Simulation summary

P(O) (4-fold site) in Ba2TlNbO6 (C2/m) (site fraction 1/24) was studied in DFT (r2SCAN), where its lattice parameter a equals 10.43 Å, its unit-cell edge length b equals 6.069 Å, its c equals 6.006 Å, its average distance from the dopant atom to the nearest neighboring atom equals 2.353 Å and its ΔV_atom/V_atom equals 3.881 %.
Within DFT-PBEsol, NbV3O8 (C2/m) (remark: doubtful: the cell and its end members may not have kept one structure) is found to have an E_mix (ref. VO2 and NbO2, both Cmcm) of -15.74 meV atom⁻¹.
A sheet of TiPtSe4 (C2/m) (3 layers) was studied in SOGGA, where its VBM depth below vacuum equals 5.25 eV.
Within hybrid DFT (HSE06), the (010) face of Zr2TiGeO8 (Cmmm) (t_film = 10.0 Å) is found to have a calculated VBM–CBM gap of 2.45 eV.